When TaTiNb2O8 (space group Pmmm) is calculated with LAK (remark: doubtful: it includes the strain energy of another functional's geometry), the enthalpy of mixing ΔH_mix from the Pmmm end members TaNb₃O₈ and TaTi₃O₈ is -2.929 meV per atom.